Simulation summary

1. aqueous [In(C2H8N2)3]³⁺, octahedral, singlet, ligand bound by 6 amine N; ligand, in any protonation state: ethylenediamine: ωB97M-V/SMD//B3LYP-D4 with 12 explicit outer waters total intrinsic atomic orbital charge on the outer waters 0.31 e